Task: estimate the GGA-PBEsol result for CaRuAs (space group P-6m2) (remark: without LO-TO splitting).
Answer: highest-frequency Γ mode without LO–TO splitting 290 1/cm

Q: What does r²SCAN give for Sc4S (space group R-3m) (at 2 GPa)?
A: The change in cell volume is -2.915 %.

Q: What does r²SCAN give for ordered Rb0.75K0.25I2 (space group Cm)?
A: The lowest zone-centre optic mode frequency (negative when imaginary) is 15.14 1/cm, the average high-frequency dielectric constant is 4.542 and the static refractive index n(0) averaged over directions is 2.131.

Task: estimate the GGA-PBEsol result for Ca2Zn2GeSn (space group P-6m2).
Answer: lowest zone-centre optic mode frequency (negative when imaginary) -66.13 1/cm

Q: What does r²SCAN give for MnPd2PtO6 (space group Cmmm)?
A: The magnetization M is 0.47 μ_B/atom.

Task: estimate the GGA-PBEsol result for K2Cd2STe2 (space group C2/m).
Answer: heat of formation -0.78 eV per atom

Task: estimate the r2SCAN-L result for HfTiCSb (space group P-6m2).
Answer: volume 16.2 Å^3/atom

Task: estimate the r2SCAN+SOC result for TiPtHg (space group P4/nmm) (sheared by +1.2% between the [100] and [001] axes).
Answer: N(E) within ~0.2 eV of EF 0.789 states/eV per atom, strain energy per atom 0.254 meV/atom and τ 0.409 GPa

Task: estimate the r²SCAN result for HgCd4SeTe4 (space group R3m) (+1.5% biaxial strain in the (0001) plane) (remark: without LO-TO splitting).
Answer: highest-frequency Γ mode without LO–TO splitting 179 1/cm

Q: What does OFR2 give for SrCaLa4In2N2 (space group I4/mmm)?
A: The N(E) within ~0.2 eV of EF is 0.490 states/eV per atom.

Task: estimate the GGA-PBEsol result for ordered Sn0.5Ge0.5O2 (space group P2_12_12).
Answer: lowest zone-centre optic mode frequency (negative when imaginary) 151.0 1/cm, orientation-averaged phonon thermal conductivity at room temperature 14.31 W m⁻¹ K⁻¹ and average κL at room temperature (isotopically pure) 14.61 W m⁻¹ K⁻¹

Q: What does GGA-PBEsol give for SnHfSi2O8 (space group C2/m)?
A: The compression modulus is 247 GPa.

Q: What does rev-vdW-DF2 give for WMoRu2 (space group Pmmm)?
A: The heat of formation is 0.06 eV per atom.

Q: What does r2SCAN+D3(BJ)-ATM give for Ca2MgPd2 (space group Immm) (+0.8% biaxial strain in the (001) plane)?
A: The volume is 22.5 Å^3/atom.

Q: What does r2SCAN+SOC give for CdZn3Se3Te (space group Cm)?
A: The electron effective mass is 0.11 m0.

Q: What does r2SCAN+D3(BJ)-ATM give for CaGe4O9 (space group C2)?
A: The average high-frequency dielectric constant is 3.275 and the static refractive index n(0) averaged over directions is 1.810.